Simulation summary

When the solute Ag on the (111) surface of Ni (Fm-3m) (unreconstructed, with the A step (close-packed, with a square microfacet), on the vicinal (557) surface with terraces 12.0 Å wide, one Ag per 7.3 Å of step, with Ag in place of a step-edge Ni atom) is calculated with DFT-PBEsol, the vertical distance above the unrelaxed step edge is 0.22 Å, the signed horizontal distance from the ideal, unrelaxed step edge (downhill positive) is 0.15 Å and the d_min(Ag-Ni) is 2.55 Å.